DFT results

DFT-r2SCAN predicts that Pd2Ti in Immm, orthorhombic has a DOS within ~0.2 eV of EF of 0.484 states/eV per atom, an average Fermi velocity of 4.115 10⁵ m/s, an isotropically averaged Drude plasma energy of 4.381 eV and a direction-averaged ρλ of 13.69 10⁻¹⁶ Ω m².